Compound, Symmetry, System, Theory, Total spin magnetic moment of the cell [Bohr magnetons], Highest spin magnetic moment among all atomic sites [Bohr magnetons]
orthorhombic barium zinc oxysulfide, #29, "neutral vacant Ba site, cell size N_atoms = 32", GGA-PBEsol, 1.955, 0.220